When WCl₄ in C2/m, monoclinic is calculated with B3LYP, the spin moment per W atom is 0.00 μB.
When W18O49 in P2/m is calculated with r2SCAN0, the spin moment per W atom is 0.09 μB.
We ran HSE06+D3 on orthorhombic WTe₂ and found that its spin moment per W atom is 0.00 μB.
When W₁₀O₂₉ in P2/m, monoclinic is calculated with BLYP, the spin moment per W atom is 0.00 μB.